Calculated properties

[DFT (PBE)] NbTaLiNaO6 (R3), +3.6% axial strain along [0001] at fixed cross-section (remark: doubtful): electron effective mass = 2.89 m_e
[DFT (PBE)] RbNaH2O2 (Pm): electron effective mass = 0.53 m_e
[revPBE] Cd2SSe (P-4m2), on the lattice of Hg2SSe: electron effective mass = 0.08 m_e
[DFT (PBE)] MgZnGa4O8 (F-43m): electron effective mass = 0.26 m_e
[DFT (PBE)] w-aluminium nitride, uniaxial strain ε = -0.8% along [0001]: electron effective mass = 0.29 m_e
[DFT (PBEsol)] FeLi2O3 (Cmc21) (remark: doubtful: the gap is so narrow that the bands may be inverted): electron effective mass = 4.22 m_e
[DFT (PBEsol)] indium orthotantalate (P-4m2) (remark: doubtful): electron effective mass = 0.75 m_e
[DFT-LDA] WZ gallium monoarsenide: electron effective mass = 0.03 m_e [expt.: GaAs (phase not stated): electron mass 0.067 m_e (zone centre)]